First-principles data

Compound & Case & Functional & Remark & Result \\
\hline
amorphous Si$_3$N$_4$ with 4.3 NH$_2$ and 4.3 NH per 100 Å² of surface & reaction N-H* + MoO2(acac)2 → N-MoO2(acac)* + Hacac (MoO2(acac)2 = bis(acetylacetonato)dioxomolybdenum) at a full inhibitor layer of acetylacetone (enol) (bound by Hacac + NH2* → C5H7O2* + NH3; 3.4 per nm²), 1.16 nm² periodic slab model & r2SCAN+rVV10 & not checked against measurements; crowded by its periodic images; from a constrained structure, not a true saddle; its edge-sharing tetrahedra may be unusually reactive; one patch of a glass that a learned potential made; the slab has a lower form & activation barrier from the adsorbed state 4.61 eV \\
third transition state in the aqueous oxidation of the Ge-Si bond of Ge(SiH3)(OH)2-SiH3 (a cluster model of SiGe) by H2O2 with H3O⁺ & 3 further explicit waters, etchant at 1 mol/L, its parts already together, multistep oxidation; at this point: Ge-O forms, O-O breaks and 2 H transfers & ωB97M-V/SMD//B3LYP-D4 & - & Wiberg bond index (WBI) for the Ge-Si bond to the departing group 0.11; charge of the central Ge in Knizia's intrinsic atomic orbital scheme 0.53 e; IAO partial charge of the leaving silicon atom 0.96 e; WBI(Ge–O, forming) 0.38 \\
Ru(0001) clean surface & reaction aniline → NHPh* + H* (dissociative adsorption), 1.01 nm² simulation cell & transition-state theory on RPBE//r2SCAN+rVV10 & r2SCAN+rVV10 missed its lab check on barriers & log10 k (s⁻¹) for barrier crossing from the adsorbed state, 100 °C 3.7; log10 k (s⁻¹) for barrier crossing from the adsorbed state, 200 °C 5.7; log10 k (s⁻¹) for barrier crossing from the adsorbed state, 300 °C 7.0; log10 k (s⁻¹) for barrier crossing from the adsorbed state, 400 °C 8.0 \\
the gas-phase ion-pair formation e⁻ + MoO2Cl2(OMe2) → MoOCl2(OMe2)⁺ + O⁻ + e⁻ & - & PBE0-D3(BJ)//ωB97X-D3(BJ) & not checked against measurements & thermodynamic threshold (T = 0 K) 11.48 eV \\